First-principles data

ScZr3N in Pm-3m, no. 221 by DFT-PBEsol -> bulk modulus B0 133 GPa
Mg3CdO4 in Pmn21, no. 31, (1 1 0)-oriented surface by DFT-r2SCAN -> specific surface energy 1.4 J/m2
ThSn2 in Cmcm, no. 63 by r²SCAN+rVV10, from the optical spectrum -> intraband plasma energy ħω_p 3.11 eV
Ga2Se5 in I4/m, no. 87 by DFT-r2SCAN -> shear elastic modulus 24 GPa, tensile modulus 54 GPa
PbIn2Te2Se2 in Cccm, no. 66, (0 1 1)-oriented surface by r²SCAN+rVV10 -> IP 6.1 eV
orthorhombic CdP2, (1 0 0)-oriented surface by r²SCAN+rVV10 -> IP 4.8 eV
In2O(PO4) in P-1, no. 2 by DD-r²SCANH with spin-orbit coupling -> calculated bandgap 4.4 eV
SrAgTeF in P4/nmm, no. 129 by strained cells' stresses (r²SCAN) -> longitudinal elastic stiffness given to AMSET 82 GPa
Ba4Nb2O9 in P-3c1, no. 165 by DFT-r2SCAN -> calculated bandgap 3.9 eV
W2Al3Ge in P1 by G₀W₀@r²SCAN -> hot-electron lifetime at 2 eV (G0W0) 8.3 fs, single-shot GW inelastic MFP of excited electrons at 2 eV 1.3 nm, single-shot GW inelastic MFP of excited electrons at 5 eV 0.7 nm, G0W0 hole lifetime at 2 eV 7.3 fs, inelastic mean free path (IMFP) of 2 eV holes from G₀W₀ 1.1 nm
Na2ZnPtO4 in P2/m by DFT-HSE06 -> calculated smallest direct gap 3.07 eV
CsYCdSe3 in Cmcm, temperature: 600 by r²SCAN+rVV10 -> phonon thermal conductivity along the c axis at 600 K from r2SCAN Boltzmann transport calculations 0.74 W/m·K
Y4CuS3 in Cmmm, no. 65 by DFT-HSE06 -> phonon mean free path at which the normalized cumulative κL reaches 0.5 (BTE with HSE06, T = 300 K) 66.3 nm, Γ_4ph/Γ_total of heat-carrying modes (300 K, BTE, HSE06) 6.7 %
CdZnSn2As4 in I-4, no. 82, (1 0 1)-oriented surface by r²SCAN+rVV10 -> specific surface energy 0.8 J/m2
zircon GdVO4 by DFT-r2SCAN -> cutoff MFP giving half of the total lattice thermal conductivity at 300 K by the BTE with the r2SCAN meta-GGA 38.3 nm, relative weight of four-phonon processes in the scattering of heat-conducting phonons at 300 K (r2SCAN Boltzmann transport) 6.0 %
ScSbTe3 in R3m, no. 160 by r²SCAN+rVV10 -> mass per unit volume 5.83 g/cm^3, decomposition energy ΔEd (compound minus competing phases) 17 meV atom⁻¹, atomization energy per atom 3.65 eV atom⁻¹